Calculated properties

Ir(001) on LaInO3(010) (orthorhombic perovskite structure) was studied in r²SCAN+rVV10, where its interfacial separation equals 1.87 Å. Cu2Mg11S12 (No. 166) was studied in DD-r²SCANH with spin-orbit coupling, where its calculated bandgap energy equals 3.3 eV. a Ru(10-10)/Sr3Sn2O7(100) stack was studied in r²SCAN+rVV10, where its shortest nearest-neighbour distance across the interface equals 2.10 Å and its interface dipole equals 3.33 eV. Mn4Fe3B4 (P-4m2) was studied in r2SCAN, where its K0 equals 208 GPa. Within a dielectric-dependent hybrid + spin-orbit coupling, the β-AlxIn1−xGaO3 (x = 0.75)–β-Al1.5In0.25Ga0.25O3 heterointerface, coherently strained to (010)-oriented β-Al0.75In0.25GaO3 (remark: this method failed a lab check: barrier for holes) is found to have a band offset VBM(β-Al0.75In0.25GaO3) − VBM(β-Al1.5In0.25Ga0.25O3) of 0.180 eV. Within HSE06 + spin-orbit coupling, GaN/Al0.6875Ga0.3125N on GaN(10−10) (remark: this method failed a lab check: barrier for holes) is found to have a band offset VBM(GaN) − VBM(Al0.6875Ga0.3125N) of 0.361 eV. Fm-3m CaO(100) on Fddd InOF(011) was studied in r²SCAN+rVV10, where its work of separation equals 0.997 J/m2, its shortest nearest-neighbour distance across the interface equals 2.21 Å and its interface dipole equals -1.24 eV. Within r²SCAN+rVV10 with HSE06 band edges, Fm-3m MgO(100) on I4/mmm Ba2ZrO4(001) is found to have a band offset VBM(MgO) − VBM(Ba2ZrO4) of 0.123 eV and a band offset CBM(MgO) − CBM(Ba2ZrO4) of 2.21 eV. ZnGaTiN3 (No. 9) was studied in r2SCAN, where its ρ equals 5.28 g/cc, its energy above the lowest-energy combination of other phases equals 30 meV per atom and its atomisation energy per atom equals 4.79 eV per atom. a film of Pd on ZnS(110) was studied in r²SCAN with HSE06 band edges (remark: this method failed a lab check: a barrier's change between two contacts on one III–V crystal; this method failed a lab check: a barrier's change between two nitrides or other such compounds on Si or Ge), where its barrier height ΦBn equals 1.62 eV and its barrier height ΦBp equals 1.74 eV. As measured, Pd on ZnS has a Schottky barrier for electrons of 1.87 eV (300 K). Within r²SCAN+rVV10 with HSE06 band edges, Fm-3m LiBr(100) on Pm-3m KMgH3(110), fit 2 is found to have a band offset VBM(LiBr) − VBM(KMgH3) of -0.636 eV and a band offset CBM(LiBr) − CBM(KMgH3) of 1.88 eV. a TaP(001)/hexagonal GaN(10-10) stack was studied in r²SCAN+rVV10, where its shortest nearest-neighbour distance across the interface equals 2.05 Å and its interface dipole equals 0.253 eV. Within r²SCAN+rVV10 with HSE06 band edges, a ferroelectric orthorhombic HfO2(110)/ZnSe(110) heterostructure is found to have a band offset VBM(HfO2) − VBM(ZnSe) of -2.43 eV and a band offset CBM(HfO2) − CBM(ZnSe) of 1.27 eV. a SiO2(001) [I-42d]/SnO2(100) stack was studied in r²SCAN+rVV10, where its work of separation equals 1.33 J/m2, its shortest nearest-neighbour distance across the interface equals 1.67 Å and its interface dipole equals -0.0489 eV. a film of Ga on Ge(110) was studied in r²SCAN with HSE06 band edges, where its barrier height ΦBn equals 0.733 eV and its barrier height ΦBp equals -0.0805 eV. Within r²SCAN+rVV10 with HSE06 band edges, the IrO2(110)/1L PtSe2 contact (remark: this method failed a lab check: a barrier's change between two contacts, against spectra) is found to have a barrier height ΦBn of 0.846 eV and a barrier height ΦBp of 0.896 eV. a ZrS2(0001)/ScCl3(0001) heterostructure was studied in r²SCAN+rVV10 with HSE06 band edges, where its band offset VBM(ZrS2) − VBM(ScCl3) equals 2.10 eV and its band offset CBM(ZrS2) − CBM(ScCl3) equals -1.38 eV. a hexagonal MoTe2(0001)/GaGeTe(0001) heterostructure was studied in r²SCAN+rVV10 with HSE06 band edges, where its band offset VBM(MoTe2) − VBM(GaGeTe) equals -0.443 eV and its band offset CBM(MoTe2) − CBM(GaGeTe) equals -0.0388 eV. Ti2ReCo (No. 225) was studied in r2SCAN, where its magnetic moment equals 0.0 μB per atom. Within r2SCAN, CuSn2As3 (No. 9) is found to have a W_adh with a sapphire (0001) substrate from r²SCAN of 0.43 J/m2. the Ti-terminated Ti2AlC(0001) (211 MAX type)/La(111) interface was studied in r²SCAN+rVV10, where its work of separation equals 2.82 J/m2, its adhesion work (no more than twice the surface energy of the metal) equals 1.70 J/m2, its contact angle equals 0 degrees and its interfacial separation equals 2.92 Å. a 1T'-MoTe2(001)/BaSnF6(11-20) stack was studied in r²SCAN+rVV10 (remark: this method failed a lab check: work of separation), where its work of separation equals 0.226 J/m2. amorphous Lu0.6P0.4O1.16N0.5 on 4H-SiC was studied in r²SCAN with hybrid band edges (remark: a learned potential made the glass; this method failed a lab check: barrier for electrons), where its band offset CBM(Lu0.6P0.4O1.16N0.5) − CBM(4H-SiC) equals 1.54 eV. Within r²SCAN+rVV10 with HSE06 band edges, the NbP(001)/Th2N2Te(103) interface (remark: this method failed a lab check: a barrier's change between two metals on one substrate) is found to have a barrier height ΦBn of 0.561 eV and a barrier height ΦBp of 1.48 eV.